compound & space group & method & result \\
\hline
trigonal SnB₂O₃F₂ & P31m & WC & effective mass of electrons 1.12 m0 \\
triclinic Lu₄Sc₂IrO₁₂ & P1 & DFT-HSE06 & theoretical bandgap 1.97 eV \\
rhombohedral Mg₂Hg₂S₃Te & R3m & DFT-PBEsol & formation energy from the elements -0.61 eV per atom \\
tetragonal Sr₂OTe & P4/nmm & DFT (LDA) & mean atomic volume 25.5 Å³/atom \\
cubic TaCoNiAl & F-43m & PET-OMat-S (machine-learned potential) & lowest optical phonon frequency at Γ (imaginary shown as negative) 109.9 cm-1 \\
orthorhombic Cu₂TlBSe₄ & Ama2 & PET-OMat-S (machine-learned potential) & lowest optical phonon frequency at Γ (imaginary shown as negative) 31.59 cm-1 \\
orthorhombic Pb₂Cd₆Se₄Te₃S & Fmm2 & DFT-PBEsol & mean atomic volume 32.3 Å³/atom \\
trigonal Pb₂MnO₃ & P-3m1 & PBEsol+DMFT & largest long-lived d-shell local moment in the paramagnetic state 4.220 μB; instantaneous d-shell moment (maximum over sites) 4.312 μB \\